Computed values

Q: What does PBEsol ΔSCF on r2SCAN geometries give for the V_{O}-Ta_{Hf} complex in ordered Hf0.5Zr0.5O2 in No. 7 (polar orthorhombic phase, Hf and Zr in alternate (001) planes, charge +1, on the O site with 2 Hf at 2.13 to 2.25 Å and 2 Zr at 2.13 to 2.26 Å, atom: Ta with 6 O at 1.93 to 2.19 Å, part of the defect) (remark: such values missed their lab check, which had only other elements; the frozen core may make Ta's shifts 10 to 20% too large)?
A: The core-level Ta 4f binding-energy shift (relative to Ta on Hf's site at charge +1) is -1.08 eV.

Task: estimate the PBEsol result for P substituting for Si at the (101) twin boundary in MnP-type NiSi (0.99 solute atoms per nm²) (remark: not checked against measurements; a lower structure may exist).
Answer: segregation energy from the same sort of site in bulk NiSi (negative if bound) (most stable site) -0.21 eV